Calculated properties

crystal & symmetry & functional & electric field gradient (EFG) V_zz at ruthenium nuclei [×10²¹ V/m²] & EFG asymmetry parameter η at the Ru site & Ru NQCC (absolute value) [MHz] & highest-frequency Ru NQR line [MHz] & electric field gradient (EFG) V_zz at iodine nuclei [×10²¹ V/m²] & EFG asymmetry parameter η at the I site \\
\hline
C24H16Cl4I2N4O4Ru2 & P-1 & r2SCAN+rVV10 & 12.4 & 0.21 & 138 & 41.1 & 124 & 0.02 \\